When CdHg2S3 in I-4m2 is calculated with HSE06 hybrid DFT, the calculated largest eigenvalue gap in the neighborhood of the Fermi level is 0.908 eV and the calculated HOMO-LUMO energy gap ΔEHL is 0.908 eV.
We ran r2SCAN+rVV10 on HfZrPtS6 in P3m1 and found that its calculated largest eigenvalue gap in the neighborhood of the Fermi level is 0.849 eV and its calculated HOMO-LUMO energy gap ΔEHL is 0.849 eV.
When the Pb_{Si} defect in magnesium metasilicate post-perovskite in Cmcm (1/6 substitution) is calculated with DSH, the calculated largest eigenvalue gap in the neighborhood of the Fermi level is 5.677 eV and the calculated HOMO-LUMO energy gap ΔEHL is 5.677 eV. As measured, undoped MgSiO3 (enstatite, Pbca) has a band gap of 8.8 eV (300 K, normal-incidence specular reflectance).
When the V_{O}^× defect (site 3 of 4) in sodium orthotitanate (Na4TiO4) in P-1 (cell size N_atoms = 36) is calculated with GW (G0W0@HSE06) (remark: doubtful), the calculated largest eigenvalue gap in the neighborhood of the Fermi level is 3.436 eV.
When the Co_{Mn}^× defect in a sheet of Mn2CoO6 (cell size N_atoms = 27) is calculated with HISS (remark: not the ground state), the calculated largest eigenvalue gap in the neighborhood of the Fermi level is 3.755 eV, the calculated HOMO-LUMO energy gap ΔEHL is 3.755 eV, the cell spin magnetic moment is 19 Bohr magnetons and the highest spin magnetic moment among all atomic sites is 2.823 Bohr magnetons.
When Fr2Te3 in Cc is calculated with HSE06 hybrid DFT, the calculated largest eigenvalue gap in the neighborhood of the Fermi level is 1.058 eV and the calculated HOMO-LUMO energy gap ΔEHL is 1.058 eV.
When the Sc_{In} defect in tetragonal Rb2KInF6 (1/4 substitution) is calculated with HSE06 hybrid DFT, the calculated largest eigenvalue gap in the neighborhood of the Fermi level is 7.713 eV and the calculated HOMO-LUMO energy gap ΔEHL is 7.713 eV.
We ran rSCAN on a vanadium atom occupying a cadmium lattice site in cadmium cyanamide (CdCN2) in R-3m (25% V-doped) (remark: doubtful) and found that its calculated largest eigenvalue gap in the neighborhood of the Fermi level is 1.120 eV.